Simulation summary

Within PBE, the (110) surface of ZrTiN2 in P4/mmm (8.9 Å film) is found to have a DOS within ~0.2 eV of EF of 0.502 states/eV per atom.

Within PBE, the (11-20) surface of Si2CGe in R3m (5.0 Å film) (remark: doubtful) is found to have a DOS within ~0.2 eV of EF of 0.316 states/eV per atom.

the C1 O1 Ti2(11-20) surface in R-3m (7.5 Å slab) was studied in RPBE, where its DOS within ~0.2 eV of EF equals 0.462 states/eV per atom.

Within PW91, C1 Ge4 Sn1 in P3m1 is found to have a DOS within ~0.2 eV of EF of 0.187 states/eV per atom.

Within PBE, the Pt1 Rh1(11-20) surface in R-3m (9.5 Å slab) is found to have a DOS within ~0.2 eV of EF of 1.796 states/eV per atom.

the Hf1 Mo1 N2(11-20) surface in P-6m2 (7.4 Å slab) was studied in PBE, where its DOS within ~0.2 eV of EF equals 0.565 states/eV per atom.

Within r2SCAN, the (110) surface of YCu in Pm-3m (12.1 Å film) is found to have a DOS within ~0.2 eV of EF of 0.665 states/eV per atom.

Ag1 Al3 in Pm-3m was studied in RPBE+D3, where its DOS within ~0.2 eV of EF equals 0.346 states/eV per atom and its average vF equals 12.97 10⁵ m/s.